First-principles data

H3O⁺-assisted hydrolysis of Si(OH)2F–OSiH3 (a cluster mimicking SiO2) at the Si–O bond in water (with 6 extra explicit water molecules and 1 M etchant, via an associative route) was studied in ωB97M-V/SMD//B3LYP-D4 (remark: this method missed its lab check; probably too high, as the hydronium must stay beside the bond), where its Gibbs energy of the product complex relative to the separated reactants (25 °C) equals 37.3 kJ/mol.
Within ωB97M-V/C-PCM//B3LYP-D4, the aqueous cleavage of the Ge-O bond of Ge(OH)2F-OSiH3 (a cluster model of SiGe's oxide) by H2O2 (keeping its O-O bond) (with 3 extra explicit water molecules and 1 M etchant, via an associative route) (remark: this method missed its lab check) is found to have a Gibbs energy of the product complex relative to the separated reactants (25 °C) of 34.6 kJ/mol.
the aqueous reaction SiF3-NHSiH3 + HF + H3O⁺ (Si–N cleavage, silicon nitride cluster model) (3 extra explicit H2O, [preassociated etchant] = 1 M, associative mechanism) was studied in ωB97M-V/SMD//B3LYP-D4 (remark: this method missed its lab check; a structure keeps a stray imaginary mode), where its Gibbs energy of the product complex relative to the separated reactants (25 °C) equals -73.4 kJ/mol.
Within LC-ωPBE-D3(BJ)/SMD//B3LYP-D4, aqueous-phase rupture of the Si–O linkage in SiF3-OSiH3, a cluster mimicking SiO2, by HF2⁻ in the presence of NH4⁺ (3 extra explicit H2O, [preassociated etchant] = 1 M, associative mechanism) (remark: this method missed its lab check) is found to have a Gibbs energy of the product complex relative to the separated reactants (25 °C) of -33.1 kJ/mol.
Zr-O bond breaking by HF2⁻(aq) in ZrO2 modeled as a Zr(OH)2F-OZr(OH)3 cluster (plus 3 explicit H2O, etchant conc. 1 M, route beginning with attachment of the incoming group to the metal) was studied in LC-ωPBE-D3(BJ)/SMD//B3LYP-D4 (remark: this method missed its lab check; includes the metal's uptake of water; the metal may hold too few waters; forms with a further bridge, which can be much lower, were left out), where its Gibbs energy of the product complex relative to the separated reactants (25 °C) equals -136.5 kJ/mol.
Si-O bond breaking by H2F3⁻(aq) in SiO2 modeled as a Si(OH)2F-OSi(OH)3 cluster (with 3 extra explicit water molecules and 1 M etchant, via an associative route) was studied in LC-ωPBE-D3(BJ)/SMD//B3LYP-D4 (remark: this method missed its lab check), where its Gibbs energy of the product complex relative to the separated reactants (25 °C) equals -1.9 kJ/mol.
the aqueous cleavage of the Si-O bond of Si(OH)2F-OSiH3 (a cluster model of SiO2) by water (helped by NH4⁺) (with 3 extra explicit water molecules and 1 M etchant, via an associative route) was studied in ωB97M-V/SMD//B3LYP-D4 (remark: this method missed its lab check), where its Gibbs energy of the product complex relative to the separated reactants (25 °C) equals 34.7 kJ/mol.
Within ωB97M-V/C-PCM//B3LYP-D4, Si-N bond breaking by HF2⁻(aq) in SiBN modeled as a Si(NH2)3-NHBH2 cluster (with 3 extra explicit water molecules and 1 M etchant, via an associative route) (remark: this method missed its lab check) is found to have a Gibbs energy of the product complex relative to the separated reactants (25 °C) of -42.3 kJ/mol.
Ga-O bond breaking by HF2⁻(aq) in Ga2O3 modeled as a Ga(OH)F(H2O)-OGa(OH)2(H2O) cluster (plus 3 explicit H2O, etchant conc. 1 M, route beginning with attachment of the incoming group to the metal) was studied in ωB97M-V/C-PCM//B3LYP-D4 (remark: this method missed its lab check; includes the metal's uptake of water; the metal may hold too few waters; forms with a further bridge, which can be much lower, were left out), where its Gibbs energy of the product complex relative to the separated reactants (25 °C) equals -42.9 kJ/mol.
Within ωB97M-V/SMD//B3LYP-D4, the aqueous cleavage of the B-N bond of B(OH)2-NHSiH3 (a cluster model of SiBN) by HF2⁻ (3 further explicit waters, etchant at 1 mol/L, associative path) (remark: this method missed its lab check) is found to have a Gibbs energy of the product complex relative to the separated reactants (25 °C) of 8.5 kJ/mol.
Within ωB97M-V/SMD//B3LYP-D4, the Si–O bond-breaking reaction of water with Si(OSiH3)2(OH)-OSiH3 (a cluster mimicking SiO2) promoted by H2PO4⁻(aq) (with 3 extra explicit water molecules and 1 M etchant, via an associative route) (remark: this method missed its lab check) is found to have a Gibbs energy of the product complex relative to the separated reactants (25 °C) of 30.4 kJ/mol.
aqueous-phase silicon–oxygen bond scission by HF2⁻ in silicon oxynitride modeled as the Si(NH2)(OH)2-OSiH3 cluster (with 3 extra explicit water molecules and 1 M etchant, via an associative route) was studied in ωB97M-V/SMD//B3LYP-D4 (remark: this method missed its lab check), where its Gibbs energy of the product complex relative to the separated reactants (25 °C) equals -13.8 kJ/mol.
the splitting of the Zn(OH)(H2O)2-OGa(OH)2(H2O) cluster at its Zn-O linkage by HF2⁻ in aqueous medium (model for IGZO, ITO and other In, Ga, Zn or Sn oxides) (plus 3 explicit H2O, etchant conc. 1 M, route beginning with attachment of the incoming group to the metal) was studied in PBE0-D3(BJ)/SMD//B3LYP-D4 (remark: this method missed its lab check; includes the metal's uptake of water; the metal may hold too few waters; forms with a further bridge, which can be much lower, were left out), where its Gibbs energy of the product complex relative to the separated reactants (25 °C) equals -8.5 kJ/mol.
Within ωB97M-V/C-PCM//B3LYP-D4, the aqueous cleavage of the Si-Ge bond of SiF3-GeH3 (a cluster model of SiGe) by HF (3 further explicit waters, etchant at 1 mol/L, associative path) (remark: this method missed its lab check) is found to have a Gibbs energy of the product complex relative to the separated reactants (25 °C) of -69.5 kJ/mol.
the Si(NH2)2F-NHSiH3 + H3PO4 reaction in water (Si–N bond breaking, silicon nitride cluster model) (no further explicit waters, etchant at 1 mol/L, associative path) was studied in ωB97M-V/C-PCM//B3LYP-D4 (remark: this method missed its lab check), where its Gibbs energy of the product complex relative to the separated reactants (25 °C) equals -45.7 kJ/mol.
Within ωB97M-V/C-PCM//B3LYP-D4, aqueous-phase silicon–oxygen bond scission by OH⁻ in silicon oxynitride modeled as the SiF3-OSi(NH2)3 cluster (with 3 extra explicit water molecules and 1 M etchant, via an associative route) (remark: this method missed its lab check) is found to have a Gibbs energy of the product complex relative to the separated reactants (25 °C) of -60.7 kJ/mol.
Within ωB97M-V/C-PCM//B3LYP-D4, the cleavage of the Si–Si bond in the Si cluster model Si(OH)3-SiH3 by aqueous F⁻ (with 6 extra explicit water molecules and 1 M etchant, via an associative route) (remark: this method missed its lab check) is found to have a Gibbs energy of the product complex relative to the separated reactants (25 °C) of -102.4 kJ/mol.
Within PBE0-D3(BJ)/SMD//B3LYP-D4, the aqueous cleavage of the Si-O bond of SiF2-O in the ring SiF2O(SiH2O)4 (a cluster model of SiO2) by F⁻ (with 3 extra explicit water molecules and 1 M etchant, via an associative route) (remark: this method missed its lab check) is found to have a Gibbs energy of the product complex relative to the separated reactants (25 °C) of 1.8 kJ/mol.
the reaction of Si(NHSiH3)(NH2)2-NHSiH3 (SiN cluster model) with liquid water to break the Si-N bond (in neat water with 3 additional explicit waters, associative route) was studied in PBE0-D3(BJ)/SMD//B3LYP-D4 (remark: this method missed its lab check), where its Gibbs energy of the product complex relative to the separated reactants (25 °C) equals -33.2 kJ/mol.
Within r2SCAN-D4/SMD//B3LYP-D4, the aqueous cleavage of the Si-Ge bond of SiH(OH)2-GeH3 (a cluster model of SiGe) by HF2⁻ (3 further explicit waters, etchant at 1 mol/L, associative path) (remark: this method missed its lab check) is found to have a Gibbs energy of the product complex relative to the separated reactants (25 °C) of -98.0 kJ/mol.
the aqueous reaction Al(OH)2(H2O)-OSi(OH)3 + HF (Al–O cleavage, Al silicate cluster model) (plus 3 explicit H2O, etchant conc. 1 M, route beginning with attachment of the incoming group to the metal) was studied in LC-ωPBE-D3(BJ)/SMD//B3LYP-D4 (remark: this method missed its lab check; includes the metal's uptake of water; the metal may hold too few waters; forms with a further bridge, which can be much lower, were left out), where its Gibbs energy of the product complex relative to the separated reactants (25 °C) equals -23.4 kJ/mol.
Within ωB97M-V/C-PCM//B3LYP-D4, Si–O bond rupture on acid hydrolysis of SiF3-OH with H3O⁺ in aqueous medium (with 3 extra explicit water molecules and 1 M etchant, via an associative route) (remark: this method missed its lab check; probably too high, as the hydronium must stay beside the bond) is found to have a Gibbs energy of the product complex relative to the separated reactants (25 °C) of 41.2 kJ/mol.
Within PBE0-D3(BJ)/SMD//B3LYP-D4, aqueous Si–N bond cleavage by F⁻ at a Si(NH2)-NH corner site of the Si4(NH)6 cage model of silicon nitride (other corners H-terminated) (with 3 extra explicit water molecules and 1 M etchant, via an associative route) (remark: this method missed its lab check) is found to have a Gibbs energy of the product complex relative to the separated reactants (25 °C) of -22.3 kJ/mol.
the breaking of the Si-N bond in a cluster model of SiCN, Si(CH3)2(NH2)-NHSiH3, on reaction with H3PO4 in the aqueous phase (with 3 extra explicit water molecules and 1 M etchant, via an associative route) was studied in ωB97M-V/SMD//B3LYP-D4 (remark: this method missed its lab check), where its Gibbs energy of the product complex relative to the separated reactants (25 °C) equals -40.5 kJ/mol.